First-principles data

When a substitutional Au impurity at the Cu site (Au<sub>Cu</sub>) in MgYCu<sub>4</sub> (space group F-43m) (1/16 substitution) is calculated with DFT-r2SCAN, the a-axis length is 7.213 Å, the average nearest-neighbor distance at the 6-coordinate dopant site is 2.632 Å and the lattice volume change on a per-atom basis is 1.865 %.
When Sc<sub>5</sub>NiAg<sub>4</sub> (space group P4/mmm) is calculated with PET-OMat-S (machine-learned potential), the VRH shear modulus G is 29.44 GPa, the VRH Young's modulus is 79.06 GPa, the c<sub>11</sub> is 108.2 GPa, the c<sub>12</sub> is 69.54 GPa, the c<sub>13</sub> is 72.64 GPa and the c<sub>33</sub> is 107.1 GPa.
When a substitutional Ag impurity at the Cu site (Ag<sub>Cu</sub>) in elpasolite Rb<sub>2</sub>NaCuF<sub>6</sub> (1/4 substitution) is calculated with DFT-HSE06, the calculated widest band gap in the vicinity of the Fermi level is 4.797 eV, the calculated E<sub>LUMO</sub> − E<sub>HOMO</sub> is 3.067 eV, the net magnetic moment of the simulation cell (spin only) is 4 Bohr magnetons and the largest atomic spin magnetic moment is 1.210 Bohr magnetons.
When K2Li2SnTe4 (space group Fmm2) is calculated with DFT-r2SCAN, the CBM effective mass is 0.44 mₑ.
When Mg2B (space group P-3m1) is calculated with DFT-r2SCAN, the V/N is 15.8 Å³/atom.
When a neutral Ag vacancy in Na4Ag2SbBi (space group Amm2) (32-atom cell, from the pure elements) is calculated with DFT-HSE06 (remark: doubtful: it includes the strain energy of another functional's geometry), the formation enthalpy is 0.99 eV.
We ran DFT-r2SCAN on Cu<sub>2</sub>ZnGa<sub>2</sub>Se<sub>5</sub> (space group Cm) and found that its onset of the high-absorption region (α ≥ 10/μm) is 1.940 eV, its reflectance at 589 nm is 29.12 %, its real part of the complex refractive index at 589 nm is 3.215, its k (589 nm) is 0.615, its real part of the complex refractive index at 193 nm is 2.179 and its k (193 nm) is 2.060.
When Ni<sub>2</sub>MnFe (space group C2) is calculated with DFT-r2SCAN, the density of states N(E) averaged over approximately E<sub>F</sub> ± 0.4 eV is 0.679 states/eV per atom, the spin polarization near the Fermi level is -54.54 % and the largest atomic spin magnetic moment is 3.660 Bohr magnetons.